{"formula": "Ir(111) slab with a p(2×2) array of O adatoms in threefold fcc positions (¼ monolayer)", "case": "surface Ir atom (bonded to H and 9 Ir, and to Si of the adsorbate; 1.1 Å below the adsorbate-free surface's top heavy atom) beside reacted SiH4 (split into SiH2 (on Ir and O) and 2 × H (on Ir)), adsorbate coverage of 0.98 per nm²", "xc": "r2SCAN+rVV10", "remark": "other products may be lower", "bond distance R(Ir–H) [Å]": 1.60, "lower end of the Ir–Ir bond-length range [Å]": 2.72, "d_max(Ir–Ir) [Å]": 2.83, "length of the Ir-Si bond to the adsorbed species [Å]": 2.38}
{"formula": "ZrO2:Ge (Pca2₁, Ge on 6.25% of cation sites)", "case": "(001) thin film, in-plane biaxial strain -2%, one Zr30Ge2O64 quasirandom supercell, homogeneous ferroelectric switching along the polar/spacer layer-exchange path", "xc": "r2SCAN+rVV10", "remark": "not checked against measurements", "switching barrier Eb [meV per formula unit]": 21.5, "energy of the switched state referenced to the as-built state, dopants staying on the same sites [meV per formula unit]": 0.0, "spontaneous polarization Ps (half the switched charge along c) [μC/cm2]": 51.0}
{"formula": "clean amorphous InGaZnO4 surface", "case": "etch step CH3Cl(g) → CH3 (on 1 O) + Cl (on 2 Zn) (CH3Cl breaking its C-Cl bond), lateral cell area of 1.16 nm²", "xc": "RPBE//r2SCAN+rVV10", "remark": "not checked against measurements; one patch of a glass that a learned potential made", "energy of adsorption before the reaction step (negative if bound) [eV]": -0.30, "E(product) − E(separated reactants) [eV]": -1.41}
{"formula": "a free-standing (10-10) film of 6 cation layers cut from wurtzite (P63mc) ZnO", "case": "at -2% biaxial strain, bare", "xc": "one-shot HSE06 on r2SCAN+rVV10 orbitals and geometries", "remark": "this method missed its lab check; the k-mesh can miss a band edge", "depth of the bulk valence band maximum below the average of the two surface vacuum levels [eV]": 7.33}